Calculated properties

DFT (r2SCAN) predicts that KBeP₃O₉ (P2₁2₁2₁, orthorhombic) has a F_vib including zero-point energy at 50 K of 100 meV/atom, a F_vib including zero-point energy at 100 K of 99 meV/atom, a F_vib including zero-point energy at 200 K of 91 meV/atom, a F_vib including zero-point energy at 298 K of 77 meV/atom, a F_vib including zero-point energy at 600 K of 5 meV/atom and a F_vib including zero-point energy at 1000 K of -141 meV/atom. DFT (r2SCAN) predicts that Zr₅Sb₃S (P6₃/mcm, hexagonal) has a F_vib including zero-point energy at 50 K of 29 meV/atom, a F_vib including zero-point energy at 100 K of 25 meV/atom, a F_vib including zero-point energy at 200 K of 5 meV/atom, a F_vib including zero-point energy at 298 K of -26 meV/atom, a F_vib including zero-point energy at 600 K of -163 meV/atom and a F_vib including zero-point energy at 1000 K of -405 meV/atom. DFT (r2SCAN) gives Ni₃MnS₄ (P4̄3m, cubic) a F_vib including zero-point energy at 50 K of 45 meV/atom, a F_vib including zero-point energy at 100 K of 43 meV/atom, a F_vib including zero-point energy at 200 K of 29 meV/atom, a F_vib including zero-point energy at 298 K of 7 meV/atom, a F_vib including zero-point energy at 600 K of -102 meV/atom and a F_vib including zero-point energy at 1000 K of -305 meV/atom. DFT (r2SCAN) gives Ba₁₂Cl₅F₁₉ (P6̄2m, hexagonal) a F_vib including zero-point energy at 50 K of 31 meV/atom, a F_vib including zero-point energy at 100 K of 26 meV/atom, a F_vib including zero-point energy at 200 K of 7 meV/atom, a F_vib including zero-point energy at 298 K of -24 meV/atom, a F_vib including zero-point energy at 600 K of -160 meV/atom and a F_vib including zero-point energy at 1000 K of -401 meV/atom. r²SCAN+rVV10 predicts that ruthenium(III) bromide (P6₃/mcm, hexagonal) has a F_vib including zero-point energy at 50 K of 26 meV/atom, a F_vib including zero-point energy at 100 K of 20 meV/atom, a F_vib including zero-point energy at 200 K of -3 meV/atom, a F_vib including zero-point energy at 298 K of -38 meV/atom, a F_vib including zero-point energy at 600 K of -188 meV/atom and a F_vib including zero-point energy at 1000 K of -447 meV/atom. r²SCAN+U predicts that CsCr(CO₃)₂ (R3̄, rhombohedral) has a F_vib including zero-point energy at 50 K of 103 meV/atom, a F_vib including zero-point energy at 100 K of 101 meV/atom, a F_vib including zero-point energy at 200 K of 92 meV/atom, a F_vib including zero-point energy at 298 K of 76 meV/atom, a F_vib including zero-point energy at 600 K of -1 meV/atom and a F_vib including zero-point energy at 1000 K of -152 meV/atom. DFT (r2SCAN) predicts that potassium dithioferrate (C2/c, monoclinic) has a F_vib including zero-point energy at 50 K of 34 meV/atom, a F_vib including zero-point energy at 100 K of 30 meV/atom, a F_vib including zero-point energy at 200 K of 10 meV/atom, a F_vib including zero-point energy at 298 K of -20 meV/atom, a F_vib including zero-point energy at 600 K of -155 meV/atom and a F_vib including zero-point energy at 1000 K of -392 meV/atom. r²SCAN+rVV10 predicts that Ba2SrCaS4 (P2/m) has a F_vib including zero-point energy at 50 K of 28 meV/atom, a F_vib including zero-point energy at 100 K of 24 meV/atom, a F_vib including zero-point energy at 200 K of 4 meV/atom, a F_vib including zero-point energy at 298 K of -27 meV/atom, a F_vib including zero-point energy at 600 K of -166 meV/atom and a F_vib including zero-point energy at 1000 K of -410 meV/atom. DFT (r2SCAN) gives half-Heusler TiRhBi a F_vib including zero-point energy at 50 K of 29 meV/atom, a F_vib including zero-point energy at 100 K of 25 meV/atom, a F_vib including zero-point energy at 200 K of 5 meV/atom, a F_vib including zero-point energy at 298 K of -25 meV/atom, a F_vib including zero-point energy at 600 K of -163 meV/atom and a F_vib including zero-point energy at 1000 K of -405 meV/atom. r²SCAN+rVV10 predicts that ordered CdTe₀.₂₅Se₀.₇₅ (P4̄3m, cubic) has a F_vib including zero-point energy at 50 K of 20 meV/atom, a F_vib including zero-point energy at 100 K of 12 meV/atom, a F_vib including zero-point energy at 200 K of -17 meV/atom, a F_vib including zero-point energy at 298 K of -57 meV/atom, a F_vib including zero-point energy at 600 K of -226 meV/atom and a F_vib including zero-point energy at 1000 K of -509 meV/atom. DFT (r2SCAN) gives Mn₂Fe₂₁B₆ (Fm3̄m, cubic) a F_vib including zero-point energy at 50 K of 52 meV/atom, a F_vib including zero-point energy at 100 K of 50 meV/atom, a F_vib including zero-point energy at 200 K of 40 meV/atom, a F_vib including zero-point energy at 298 K of 20 meV/atom, a F_vib including zero-point energy at 600 K of -79 meV/atom and a F_vib including zero-point energy at 1000 K of -268 meV/atom. DFT (r2SCAN) predicts that titanium trialuminide (I4/mmm, tetragonal) has a F_vib including zero-point energy at 50 K of 50 meV/atom, a F_vib including zero-point energy at 100 K of 49 meV/atom, a F_vib including zero-point energy at 200 K of 40 meV/atom, a F_vib including zero-point energy at 298 K of 22 meV/atom, a F_vib including zero-point energy at 600 K of -72 meV/atom and a F_vib including zero-point energy at 1000 K of -255 meV/atom.